We ran transition-state theory on optB88-vdW//r²SCAN+rVV10 on the reaction WOCl4 → WOCl3* + Cl* at a full inhibitor layer of (dimethylamino)trimethylsilane (bound by SiMe3(NMe2) → SiC5H14N* + ½ H2; 2.0 per nm²) on clean W(110) surface (lateral cell area 1.48 nm², under 10 Pa of gas) (remark: not checked against measurements; from a constrained structure, not a true saddle; may include the layer's own decomposition; with estimated vibrations) and found that its log10 of the reactive sticking probability at 400 °C is 0.0.
We ran transition-state theory on r²SCAN+rVV10 on the reaction RuO4 → RuO3* + O* at a full inhibitor layer of benzaldehyde (bound by benzaldehyde → benzaldehyde*; 2.2 per nm²), less one molecule per cell, on clean TiN(100) (lateral cell area 1.78 nm², under 10 Pa of gas) (remark: not checked against measurements; from a constrained structure, not a true saddle; its electronic state is in doubt; with estimated vibrations) and found that its log10 of the reactive sticking probability at 250 °C is 0.0.